Simulation summary

At the HSE06 ΔSCF on r2SCAN+rVV10 geometries level, an O atom (in a molecule with no bond to the surface; bonded to H and P) of intact adsorbed BuPO3H2 on amorphous SiO2 with 4.1 OH per nm² (coverage 0.69 per nm²) (remark: not checked against measurements; one small patch, and a learned potential made the glass; the surface is metastable, as it has a lower form) shows a core-level O 1s binding-energy shift (relative to O bonded to H and P in gaseous BuPO3H2) of 0.05 eV.
At the HSE06 on r2SCAN geometries level, an O atom (bonded to 1 In, 1 Ga and 1 Zn; to 1 In, 1 Ga and 2 Zn without the defect; 2.36 Å from the defect) at an O vacancy holding two H (charge 0; as two H on metals; the missing O was bonded to 1 In, 1 Ga and 2 Zn; nearest metals Ga at 1.9 Å, Zn at 2.2 Å, In at 2.4 Å, Zn at 2.5 Å and Ga at 3.5 Å) in a-InGaZnO₄ model prepared by cooling at 3 K/ps (remark: such values missed their lab check; a learned potential made the glass) shows a ¹⁷O quadrupolar coupling constant C_Q of -2.72 MHz.
According to r2SCAN-D4/SMD//B3LYP-D4 with no outer waters and a literature proton hydration energy, the acid–base equilibrium [Y(NH₃)(H₂O)₇]³⁺ ⇌ H⁺ + [Y(NH₃)(OH)(H₂O)₆]²⁺ in aqueous medium (remark: the same calculation in ωB97M-V/SMD missed its lab check; the method's mean absolute error on like measurements is 4.0 log units) has a pKa value at 25 °C of 8.3.
At the PBE0-D3(BJ)//ωB97X-D3(BJ) level, gaseous CHFCl (name: chlorofluoromethyl radical) (remark: this method's mean absolute error is over its lab check's limit) shows an EA (adiabatic) of 0.92 eV.
At the r2SCAN+rVV10 level, 1,2,4-triazole adsorbed on TiN(111), with a full layer of NH in the places of the next N (coverage 1.08 per nm², intact) (remark: an idealized termination) shows a net atoms-in-molecules (Bader) charge on the adsorbate of -0.03 e and a change in surface work function due to the adsorbate of 1.07 eV.
According to DFT-HSE06, Si on Ge's site in alpha-quartz GeO2 [P3121] (remark: this charge state isn't settled) has a shortest Si–O separation, defect charge 0 of 1.62 Å and a Δr(Si) from the lattice site, q = 0 of 0.03 Å.
According to ωB97X-D3(BJ), gaseous MoHCl3⁻ (quartet, anion of: trichlorohydridomolybdenum) has a Mo–H separation of 1.682 Å, a shortest distance from the central molybdenum atom to a ligand chlorine atom of 2.322 Å, a longest Mo(center)–Cl(ligand) distance of 2.379 Å, a smallest ∠(Cl–Mo–Cl) of 100 °, a largest Cl–Mo–Cl bond angle of 144 ° and a minimum Cl-Mo-H angle of 96 °.
At the ωB97X-D3(BJ) level, gaseous Hdmae (name: 2-dimethylaminoethanol) shows a Hirshfeld charge per CH₃ group of 0.07 e, a N partial atomic charge (Hirshfeld) of -0.15 e, an algebraically smallest Hirshfeld charge of an individual CH₂ moiety of 0.06 e, a highest Hirshfeld charge on any CH₂ group of 0.08 e and a Hirshfeld fragment charge q(OH) of -0.12 e.
At the ωB97X-D3(BJ) level, gaseous ZnCp⁺ (singlet, cation of: (cyclopentadienyl)zinc) shows a ZPVE of 2.291 eV.
According to transition-state theory on rev-vdW-DF2//r2SCAN+rVV10, the etch step (*Si)SiCl3 → *SiCl + SiCl2(g) (SiCl2 leaving; once the site has reacted with 2 Cl2) on 2×1-reconstructed Si₀.₅Ge₀.₅(100) surface, one Cl per dimer atom (surface area of 1.22 nm² per cell) (remark: r2SCAN+rVV10 missed its lab check on barriers; includes the strain of a crowded layer; one random arrangement of the alloy; the products lie above the transition state) has a log10[k(25 °C)/s⁻¹] for crossing the barrier of 2.2, a log10[k(250 °C)/s⁻¹] for crossing the barrier of 7.0 and a log10[k(600 °C)/s⁻¹] for crossing the barrier of 9.5.
At the r2SCAN+rVV10 level, the reaction In-O + HF → In-F + H-O of one molecule with one In-O bond in a-In₂O₃ (before exposure to the molecule, at a single typical 2.14 Å bond, target In 6-fold coordinated by O, leaving O 3-fold by In at 100° and 118° to the bond) (remark: a learned potential made the glass) shows an atoms-in-molecules (AIM) charge on the In undergoing attack of 1.94 e and a QTAIM charge of the leaving O atom of -1.28 e.
At the transition-state theory on HSE06-D3(BJ)//r2SCAN+rVV10 level, the reaction Ru(tmm)(CO)3 → Ru(tmm)(CO)2* + CO (Ru(tmm)(CO)3 = tricarbonyl(trimethylenemethane)ruthenium) at a full inhibitor layer of butanal (bound by butanal + H* → C4H9O*; 3.0 per nm²), less one molecule per cell, on hydroxylated (-111) surface of monoclinic ZrO₂, with 4.5 bridging OH groups per nm² (A = 1.33 nm², P = 10 Pa) (remark: not checked against measurements; with estimated vibrations) shows an activation energy of the reaction from the adsorbed state, from the local Arrhenius slope at 250 °C of 2.01 eV, a decadic logarithm of the rate coefficient in s⁻¹ for reaction out of the adsorbed state at 250 °C of -6.3, a base-10 logarithm of the reverse rate coefficient in s⁻¹ at 250 °C of 10.4 and a log10 of the reaction probability at 250 °C of -15.1.
At the ωB97X-D3(BJ) level, gaseous AsMe (name: methylarsenic) shows an As partial atomic charge (Hirshfeld) of 0.05 e, a methyl ligand Hirshfeld charge q(Me) of -0.05 e, a Hirshfeld atomic spin population of arsenic of 1.84 and an integrated Hirshfeld spin density on the methyl group of 0.16.
According to PBEsol on r2SCAN geometries, Cu_Ni substitutional defect in amorphous Ni₅₀Zr₅₀ (averaged over sites) (remark: the same calculation in r2SCAN missed its lab check; a learned potential made the glass; only 1 site gave a value; sites were chosen for an easy hop of the host's atom) has a vacancy-mechanism activation energy referenced to Ni self-diffusion, ΔE_m − E_b with E_b positive for attraction of -0.02 eV.
According to harmonic transition-state theory on rev-vdW-DF2, decomposition of adsorbed Mo(CO)2(NO) to adsorbed Mo(CO)2 and adsorbed NO on the Mo(110) surface (remark: this method missed its lab check on barriers; the barrier may be far too high, as the path may not begin at the reactant's lowest pose; no saddle, as the path falls straight to the products) has a decadic logarithm of the forward rate coefficient in s⁻¹ at 200 °C of 7.3, a decadic logarithm of the forward rate coefficient in s⁻¹ at 300 °C of 8.2, a decadic logarithm of the forward rate coefficient in s⁻¹ at 400 °C of 8.8 and a log10 of the reverse rate constant in s⁻¹ at 300 °C, per site at unit coverages of 8.7.
At the DFT-HSE06 level, the nitrogen–aluminum complex (Nᵢ–Al(Ga)) in GaN (gallium nitride) (charge +2, spin 1/2, about C1 symmetry, nucleus: Ga with 4 N at 1.89 to 2.06 Å, 2.84 Å from the atom with the most spin) (remark: the isotropic part lacks core polarization) shows a principal value of A(⁶⁹Ga) closest to zero of 40.0 MHz, a ⁶⁹Ga A-tensor eigenvalue of intermediate magnitude of 40.8 MHz and a ⁶⁹Ga A-tensor eigenvalue of largest magnitude of 112 MHz.
At the HISS level, a platinum-for-silicon substitution in beta-silicon nitride (N↑ − N↓ equivalent to 1 μB at q = -3 and 0 μB at q = -4) (remark: an unsure charge correction) shows a ΔQ (-3/-4) of 4.65 amu^½ Å and a ΔR_max between charge states -3 and -4 of 0.30 Å.
At the HSE06-D3(BJ)//r2SCAN+rVV10 level, the reaction OH* + Hhfac → hfac* + H2O (Hhfac = hexafluoroacetylacetone (enol)) on a-HfO₂ slab with 6.7 surface OH per nm² (A = 1.19 nm² per cell) (remark: r2SCAN+rVV10 missed its lab check on barriers; one patch of a glass that a learned potential made) shows a transition-state energy relative to the separated reactants of -1.44 eV and a largest barrier from a minimum on the path itself of 0.09 eV.
At the r2SCAN+rVV10 level, Re-doped 2H-MoS₂ monolayer (free-standing) with Re replacing Mo and a neighbouring adsorbed H atom (remark: such values missed their lab check) shows a (2+/1+) CTL above the VBM of -0.04 eV, a (2+/1+) CTL below the CBM of 1.80 eV, a (+2/+1) charge transition level relative to the vacuum level of -6.20 eV, a (1+/0) CTL above the VBM of 0.52 eV, a donor ionization energy (1+/0) of 1.25 eV and a (+1/0) charge transition level relative to the vacuum level of -5.64 eV.
According to scalar-relativistic r2SCAN, an isolated Y⁰–Re⁰ atom pair (lowest-lying state found, central collision (b = 0), energy in the centre-of-mass frame) (remark: not checked against measurements) has a r_min(E = 300 eV) of 0.939 Å, a r_min(E = 1000 eV) of 0.703 Å and a r_min(E = 3000 eV) of 0.517 Å.
At the r2SCAN+rVV10 level, a shorted capacitor of wurtzite AlN (0001) between Pd(111) electrodes (8 cation planes thick, fcc Pd strained to fit the film, abrupt single-domain model, planes counted from the interface that the polarization points away from) (remark: not checked against measurements) shows a polar cation–anion offset (out of plane, cation plane no. 7) of 0.58 Å and a polar cation–anion offset (out of plane, cation plane no. 8) of 0.63 Å.
At the DFT-r2SCAN level, the Pd vacancy on Pd-terminated Fe2P-type Pd2Si(10-11) (ideal cut, lowest-energy termination) (remark: not checked against measurements; the crystal distorts easily, so it may depend on the cell) shows an E_f,eff (300 °C, stoichiometric bulk reference) of 0.29 eV.
At the r2SCAN+rVV10//rev-vdW-DF2 level, the surface reaction CN(a) → C(a) + N(a) on the Ru(0001) facet (remark: the same calculation in rev-vdW-DF2 missed its lab check; the barrier may be too low, as DFT didn't follow the whole path) shows a reaction barrier measured from the adsorbed reactant of 1.47 eV.
According to HSE06 on r2SCAN geometries, a Ga atom (neighbours O at 1.81, 1.86 and 1.87 Å; nearest metal Ga at 2.88 Å; 1.53 Å from the defect) with the most spin in its sphere at an O vacancy (charge +1; the missing O was bonded to 2 Ga and 1 Zn; nearest metals Ga at 1.5 Å, Ga at 1.8 Å, Zn at 2.0 Å, In at 3.2 Å and Zn at 3.2 Å) in a-In–Ga–Zn–O with cation ratio In:Ga:Zn = 1:1:2 (remark: a learned potential made the glass; the structure isn't a minimum in HSE06; this form is never the stable one in HSE06) has a l = 0 component of the spin population in the atom's PAW augmentation sphere of 0.065 electrons, a p-projected spin density integrated over the atomic PAW sphere of 0.106 electrons and a d-orbital spin population in the atom's PAW sphere of 0.011 electrons.